We ran r2SCANh on C20H16Br2 (space group P-1) (at 4.5 GPa) and found that its theoretical lowest direct bandgap is 4.007 eV.